Relaxed structures from a DFT study of Ga on Pt's site at the coherent twin boundary on (111) in Pt (Fm-3m)

They can include metastable forms and reference structures, such as a clean host or a free molecule. Learned potentials proposed many of the starting structures, and made any amorphous part.

A guest at one site (GaPt191), relaxed in r2SCAN:
192
Lattice="8.3613 -4.8274 0 0 9.6548 0 0 0 36.4897" pbc="T T T"
Pt 5.554 -3.206 2.237
Pt 1.375 -0.794 2.201
Pt 4.165 -0.79 2.232
Pt 6.963 -0.826 2.232
Pt 0 1.588 2.201
Pt 2.808 1.621 2.237
Pt 5.595 1.616 2.232
Pt 1.398 4.002 2.232
Pt 4.197 4.037 2.232
Pt 6.986 4.034 2.201
Pt 0 6.413 2.237
Pt 2.767 6.443 2.232
Pt 6.967 -4.023 4.486
Pt 2.789 -1.61 4.513
Pt 5.571 -1.607 4.512
Pt 1.394 0.805 4.486
Pt 4.184 0.807 4.512
Pt 6.968 0.801 4.512
Pt 0 3.221 4.513
Pt 2.791 3.22 4.512
Pt 5.572 3.217 4.513
Pt 1.393 5.628 4.512
Pt 4.177 5.634 4.512
Pt 0 8.045 4.486
Pt 4.184 -2.416 6.789
Pt 6.97 -2.416 6.777
Pt 0 0 6.763
Pt 2.784 -0.001 6.777
Pt 5.574 0 6.784
Pt 1.391 2.412 6.777
Pt 4.177 2.412 6.789
Pt 6.968 2.417 6.777
Pt 0 4.832 6.789
Pt 2.787 4.827 6.784
Pt 5.577 4.827 6.777
Pt 1.393 7.244 6.777
Pt 5.574 -3.218 9.082
Pt 1.393 -0.805 9.077
Pt 4.181 -0.805 9.085
Pt 6.968 -0.804 9.085
Pt 0 1.609 9.077
Pt 2.787 1.609 9.082
Pt 5.574 1.609 9.085
Pt 1.393 4.023 9.085
Pt 4.18 4.023 9.085
Pt 6.968 4.023 9.077
Pt 0 6.436 9.082
Pt 2.788 6.436 9.085
Pt 4.18 -2.413 11.387
Pt 6.968 -2.415 11.383
Pt 0 0 11.38
Pt 2.786 0 11.383
Pt 5.574 0 11.387
Pt 1.393 2.413 11.383
Pt 4.181 2.414 11.387
Pt 6.969 2.415 11.383
Pt 0 4.827 11.387
Pt 2.787 4.827 11.387
Pt 5.575 4.828 11.383
Pt 1.393 7.242 11.383
Pt 6.968 -4.023 13.654
Pt 2.787 -1.609 13.656
Pt 5.575 -1.609 13.657
Pt 1.393 0.804 13.654
Pt 4.18 0.804 13.657
Pt 6.968 0.805 13.657
Pt 0 3.218 13.656
Pt 2.787 3.218 13.657
Pt 5.574 3.218 13.656
Pt 1.394 5.633 13.657
Pt 4.181 5.632 13.657
Pt 0 8.046 13.654
Pt 5.574 -3.218 15.931
Pt 1.393 -0.805 15.93
Pt 4.181 -0.805 15.931
Pt 6.968 -0.805 15.931
Pt 0 1.609 15.93
Pt 2.787 1.609 15.931
Pt 5.574 1.609 15.931
Pt 1.394 4.023 15.931
Pt 4.181 4.023 15.931
Pt 6.968 4.023 15.93
Pt 0 6.437 15.931
Pt 2.787 6.437 15.931
Pt 4.181 -2.414 18.208
Pt 6.968 -2.414 18.208
Pt 0 0 18.208
Pt 2.787 0 18.208
Pt 5.574 0 18.208
Pt 1.393 2.413 18.208
Pt 4.181 2.414 18.208
Pt 6.968 2.414 18.208
Pt 0 4.827 18.208
Pt 2.787 4.827 18.208
Pt 5.574 4.827 18.208
Pt 1.393 7.241 18.208
Pt 6.968 -4.023 20.485
Pt 2.787 -1.609 20.484
Pt 5.574 -1.609 20.484
Pt 1.393 0.805 20.485
Pt 4.181 0.805 20.484
Pt 6.968 0.805 20.484
Pt 0 3.218 20.484
Pt 2.787 3.218 20.484
Pt 5.574 3.218 20.484
Pt 1.394 5.632 20.484
Pt 4.181 5.632 20.484
Pt 0 8.046 20.485
Pt 5.574 -3.218 22.759
Pt 1.393 -0.804 22.761
Pt 4.18 -0.804 22.759
Pt 6.968 -0.805 22.759
Pt 0 1.609 22.761
Pt 2.787 1.609 22.759
Pt 5.575 1.609 22.759
Pt 1.394 4.022 22.759
Pt 4.181 4.023 22.759
Pt 6.968 4.023 22.761
Pt 0 6.437 22.759
Pt 2.787 6.437 22.759
Pt 4.181 -2.414 25.029
Pt 6.969 -2.415 25.032
Pt 0 0 25.035
Pt 2.786 0 25.032
Pt 5.574 0 25.028
Pt 1.393 2.413 25.032
Pt 4.18 2.413 25.029
Pt 6.968 2.415 25.032
Pt 0 4.828 25.029
Pt 2.787 4.827 25.028
Pt 5.575 4.827 25.032
Pt 1.393 7.242 25.032
Pt 6.968 -4.023 27.338
Pt 2.787 -1.609 27.333
Pt 5.574 -1.609 27.33
Pt 1.393 0.805 27.338
Pt 4.181 0.805 27.33
Pt 6.968 0.804 27.33
Pt 0 3.219 27.333
Pt 2.788 3.218 27.33
Pt 5.574 3.218 27.333
Pt 1.393 5.631 27.33
Pt 4.18 5.632 27.33
Pt 0 8.046 27.338
Pt 4.177 -2.412 29.627
Pt 6.968 -2.417 29.638
Pt 2.784 0.001 29.638
Pt 5.574 0 29.631
Pt 1.393 2.411 29.638
Pt 4.184 2.416 29.627
Pt 6.97 2.416 29.638
Pt 0 4.823 29.627
Pt 2.787 4.827 29.631
Pt 5.577 4.828 29.638
Pt 1.391 7.243 29.638
Pt 0 0 29.652
Pt 5.572 -3.217 31.903
Pt 1.394 -0.805 31.929
Pt 4.184 -0.807 31.903
Pt 6.968 -0.801 31.903
Pt 0 1.61 31.929
Pt 2.789 1.61 31.903
Pt 5.571 1.607 31.903
Pt 1.393 4.027 31.903
Pt 4.177 4.021 31.903
Pt 6.967 4.023 31.929
Pt 0 6.434 31.903
Pt 2.791 6.435 31.903
Pt 6.986 -4.034 34.215
Pt 2.808 -1.621 34.178
Pt 5.595 -1.616 34.183
Pt 1.375 0.794 34.215
Pt 4.165 0.79 34.183
Pt 6.963 0.826 34.183
Pt 0 3.242 34.178
Pt 2.767 3.212 34.183
Pt 5.554 3.206 34.178
Pt 4.197 5.617 34.183
Pt 1.398 5.653 34.183
Pt 0 8.067 34.215
Pt 4.181 -2.414 36.453
Pt 6.983 -2.44 36.453
Ga 0 0 36.453
Pt 2.756 0 36.453
Pt 5.574 0 36.453
Pt 1.378 2.387 36.453
Pt 4.181 2.414 36.453
Pt 6.983 2.44 36.453
Pt 0 4.827 36.453
Pt 2.787 4.827 36.453
Pt 5.605 4.827 36.453
Pt 1.378 7.268 36.453
